DFT-r2SCAN gives Y9Al3O2 (P-3m1) a states at the Fermi level of 0.62 per eV per atom.

DFT-r2SCAN gives Y2InPb3 (Cmmm, #65) a states at the Fermi level of 0.45 per eV per atom.

DFT-r2SCAN predicts that FeNiRh (Imm2, #44) has a states at the Fermi level of 0.71 per eV per atom.

DFT-r2SCAN gives gamma-Cu3Sn a states at the Fermi level of 0.20 per eV per atom.

DFT-r2SCAN gives La2Rh3As (R-3m, #166) a states at the Fermi level of 0.65 per eV per atom.

DFT-r2SCAN predicts that BaAlSi2 (Pnma) has a states at the Fermi level of 0.19 per eV per atom.

DFT-r2SCAN gives AgTi2S4 (Fd-3m) a states at the Fermi level of 0.38 per eV per atom.

DFT-r2SCAN predicts that Y11Mg9Zn4 (Cmmm, #65) has a states at the Fermi level of 0.82 per eV per atom.

DFT-r2SCAN predicts that Sc3Zn11 (Immm) has a states at the Fermi level of 0.48 per eV per atom.

DFT-r2SCAN predicts that Fe6NiPt12 (R-3, #148) has a states at the Fermi level of 0.78 per eV per atom.

DFT-r2SCAN gives Y2FeGa8 (P4/mmm) a states at the Fermi level of 0.33 per eV per atom.

DFT-r2SCAN predicts that Y2Cr4Co3C3 (C2/c, #15) has a states at the Fermi level of 0.53 per eV per atom.